Computed values

1. H-terminated Si(110) (one H per top Si atom) with 4.8 H per nm² replaced by I, reaction H(surface) + 1/2 I2(g) → I(surface) + 1/2 H2(g), A = 1.25 nm² per surface cell: rev-vdW-DF2//r2SCAN+rVV10 (remark: r2SCAN+rVV10 missed its lab check on metals) mean reaction energy (from zero up to this coverage) -0.77 eV
2. initially bare Au(111), after adsorbing 4.6 F per nm², reaction HF(g) → F(surface) + 1/2 H2(g), 0.87 nm² cell: r2SCAN+rVV10 (remark: this method missed its lab check) mean reaction energy (from zero up to this coverage) 0.86 eV